Simulation summary

trigonal Tl4Al4P4Sb3As [P3m1, #156]
functional: PET-MAD-S 1.6 (machine-learned potential)
remark: doubtful: the cell and its end members may not have kept one structure
ΔH_mix relative to TlAlPAs (P3m1) and TlAlPSb (P3m1): 5.666 meV/atom